Crystal & Case & Functional & Remark & Result \\
\hline
a-InGaZnO$_4$ cooled at a rate of 3 × 10¹² K/s & O atom (bonded to 2 In, 1 Ga and 1 Zn; 2.80 Å from the defect) at interstitial H (charge -1; as H on metal; nearest metals Zn at 1.6 Å, Ga at 2.0 Å, Zn at 2.2 Å, Zn at 2.8 Å and Ga at 2.9 Å) & r²SCAN & not checked against measurements; a learned potential made the glass; usually not the lowest form at this charge; without the cell's charged background, about 0.2 eV higher per unit of positive charge; with the core hole its sign may differ & initial-state O 1s binding-energy shift (relative to its element's mean in the defect-free film) -0.16 eV; initial-state O 1s binding-energy shift (relative to the same atom without the defect) 0.24 eV \\
amorphous SiO$_2$ with 4.1×10¹⁴ OH/cm² & reaction O-H* + HfCp(NMe2)3 → O-Hf(C5H5)(NMe2)2* + HNMe2 (HfCp(NMe2)3 = (cyclopentadienyl)tris(dimethylamido)hafnium) at a full inhibitor layer of trimethoxy(phenyl)silane (bound by SiPh(OMe)3 + H* → SiC8H11O2* + CH4O; 2.1 per nm²), A = 1.45 nm², P = 10 Pa & transition-state theory on r2SCAN+rVV10 & not checked against measurements; an unconfirmed saddle; one patch of a glass that a learned potential made; the slab has a lower form; with estimated vibrations & log10 of the net rate per site in s⁻¹, ignoring competing reactions (150 °C) -10.1; log10 of the net rate per site in s⁻¹, ignoring competing reactions (250 °C) -9.4; log10 of the net rate per site in s⁻¹, ignoring competing reactions (350 °C) -9.0 \\